Crystal & Symmetry & System & Method & Remark & Result \\
\hline
Ag$_5$In$_3$ & Cmmm & Pt atom occupying an Ag lattice site (site 1 of 3), 1 in 20 & r²SCAN & doubtful & substitution energy -0.64 eV \\
TlCuMnSe$_2$ & I-4m2 & Bi atom occupying a Mn lattice site, 1 in 5 & r²SCAN & not the ground state & average distance from the impurity site to the 8 nearest atoms 2.989 angstrom; atomic volume change ΔΩ/Ω$_0$ 3.510 % \\
TaNb$_5$Mo$_6$ & C2/m & Ti atom occupying a Nb lattice site (site 3 of 3), 1 in 10 & PBEsol & - & density of states within about 0.4 eV of the Fermi energy 0.769 states/eV per atom \\
GaAl$_2$BN$_4$(100) surface & I-4 & 4.2 Å film & r²SCAN & - & calculated minimum direct band gap 1.859 eV \\
Ba$_2$YHfO$_6$ & Fm-3m & neutral O vacancy, 40-atom cell & vdW-DF2 & - & density of states within about 0.4 eV of the Fermi energy 0.634 states/eV per atom \\
Fe$_6$BSiGe & P-6 & - & r²SCAN & - & density of states within about 0.4 eV of the Fermi energy 0.419 states/eV per atom; DOS spin polarization near E$_F$ -60.45 %; highest Γ-point phonon frequency of the simulation cell 592.5 cm^-1; largest single-site spin moment (m$_{max}$) 2.512 Bohr magnetons; local orbital moment on the most magnetic species 0.044 Bohr magnetons; mixing energy relative to Fe$_6$BGe$_2$ and Fe$_6$BSi$_2$ in the P-62m structure -2.201 meV per atom \\
HfCo$_2$BSi & I4mm & - & PBEsol & doubtful: it relaxed to a cell whose proportions differ from the given one's by over 8% & density of states within about 0.4 eV of the Fermi energy 0.506 states/eV per atom \\
In$_4$NP$_3$ & Pmm2 & neutral N vacancy, 32-atom cell, from the pure elements & r2SCAN+D3(BJ) & - & formation energy 1.10 eV \\
YRh$_5$SnP$_2$ & P4/mmm & neutral P vacancy, 36-atom cell & r2SCAN+rVV10 & - & density of states within about 0.4 eV of the Fermi energy 0.505 states/eV per atom \\
RbInPo(001) surface & Cmcm & 5.5 Å film & HSE06 & doubtful: it includes the strain energy of another functional's geometry & surface energy σ 0.24 J m-2 \\
Ba2CrO3F & P4/nmm & - & PBEsol & - & E$_f$ -2.75 eV per atom \\
Hf$_3$ZrC$_4$(110) surface & P4/mmm & 9.2 Å film & r²SCAN & - & surface energy σ 1.86 J m-2 \\
LaCuAlSi$_2$(100) surface & I-4m2 & 6.1 Å film & HSE06 & - & calculated band gap E$_g$ 0.00 eV \\
HfZr$_4$C$_4$ & I4/m & - & PBEsol & - & mean atomic volume 14.1 Å³ per atom \\
TaPd9Ga2 & P4/mmm & Hg substituting for Ga, 1 in 8 & PBEsol & - & substitution energy 1.37 eV \\
Cd$_2$Zn$_4$S$_2$Te$_3$Se & Cm & - & HSE06 & - & E$_f$ -0.70 eV per atom \\